DFT results

formula & space group & theory & bulk modulus B [GPa] \\
\hline
HfPtAl & P$\bar{6}$2c & r²SCAN & 175 \\
Y3TaN4 & Cmmm & r²SCAN & 209 \\
Zr$_3$Co$_4$Ge$_4$ & Immm & r²SCAN & 152 \\
CaAs2O6 & P-31m & r²SCAN & 133 \\
CaCu$_9$Si$_2$ & I4$_1$/amd & r²SCAN & 127 \\
Tc$_5$Co$_2$ & R$\bar{3}$m & r²SCAN & 253 \\
Y2Pd5Au5 & C2/m & r²SCAN & 139 \\
NiMn$_3$O$_8$ & R$\bar{3}$m & r2SCAN+U+rVV10 & 80 \\
Ta2Ni3Ru3 & P-6m2 & r²SCAN & 265 \\
Bi3SbTe2 & P3m1 & r2SCAN+rVV10 & 36 \\
Sc$_{31}$WAg$_{32}$ & Im$\bar{3}$m & r²SCAN & 89 \\
Ag3BeTe4 & I-42m & r²SCAN & 49 \\
Ag$_2$ZnAl & Pmm2 & r²SCAN & 101 \\
ZnBeGe$_2$N$_4$ & Pc & r2SCAN+rVV10 & 199 \\
Hf$_{15}$RuSi$_{16}$ & Cm & r²SCAN & 156 \\
HfMnNi$_6$ & P6$_3$/mmc & r²SCAN & 186 \\
half-Heusler MgPdSb & F-43m & r²SCAN & 91 \\
Au$_2$O(SeO$_3$)$_2$ & Pba2 & r2SCAN+D4 & 39 \\
Cr$_3$GeC & Cmcm & r²SCAN & 140 \\
Na$_3$SrMnN$_3$ & P$\bar{3}$1m & r²SCAN & 32 \\
CsV$_2$Br$_6$ & P$\bar{3}$1m & r2SCAN+rVV10 & 19 \\
MgTi$_3$N$_4$ & Cmmm & r²SCAN & 261 \\
BaSr$_2$(PO$_4$)$_2$ & R$\bar{3}$m & r²SCAN & 91 \\
Li$_3$LaGa$_2$ & C2/m & r2SCAN+rVV10 & 39 \\